alpha-quartz O2Si, V_{O}–H_{i}, charge 0, spin 1/2, about C1 symmetry, nucleus: O with 2 Si at 1.61 Å, 2.94 Å from the atom with the most spin / r²SCAN on HSE06 geometries (remark: this charge is never the stable one; in a test radical the isotropic part was over 25% off the all-electron value) / isotropic ¹⁷O hyperfine coupling a: -65.3 MHz / axial ¹⁷O hyperfine coupling b (A∥ = a + 2b): -7.53 MHz
monoclinic HfO2, point defect Fe_{i}, charge +2, spin 2, about Ci symmetry, nucleus: O with 4 Hf at 2.17 to 2.28 Å, 2.57 Å from the atom with the most spin, mean of 2 alike / r²SCAN on HSE06 geometries (remark: in a test radical the isotropic part was over 25% off the all-electron value) / isotropic ¹⁷O hyperfine coupling a: -4.68 MHz / axial ¹⁷O hyperfine coupling b (A∥ = a + 2b): -1.62 MHz
sapphire (Al2O3), Ge_{Al}–H_{i}, charge +1, spin 1/2, about C1 symmetry, nucleus: O with 1 H at 0.99 Å and 3 Al at 1.90 to 2.08 Å, 2.45 Å from the atom with the most spin / HSE (remark: this charge is never the stable one) / isotropic ¹⁷O hyperfine coupling a: -85.3 MHz / axial ¹⁷O hyperfine coupling b (A∥ = a + 2b): -3.14 MHz / quadrupole coupling eQVzz/h of ¹⁷O: -4.84 MHz / field-gradient asymmetry η: 0.59 / net spin on the atom (in its Voronoi cell): 0.044 electrons / net s spin on the atom (in its PAW sphere): 0.009 electrons